Simulation summary

CeO2 (Fm-3m), fluorite-type structure, in tension along [111], other stresses relaxed / r²SCAN / distance between the Ce-O neighbours that the load stretches most (at 0% tensile strain) 2.356 Å / distance between the Ce-O neighbours that the load stretches most (at 1% tensile strain) 2.378 Å / distance between the Ce-O neighbours that the load stretches most (at 2.5% tensile strain) 2.412 Å / distance between the Ce-O neighbours that the load stretches most (at 5% tensile strain) 2.472 Å / distance between the Ce-O neighbours that the load stretches most (at 7.5% tensile strain) 2.535 Å / distance between the Ce-O neighbours that the load stretches most (at 10% tensile strain) 2.601 Å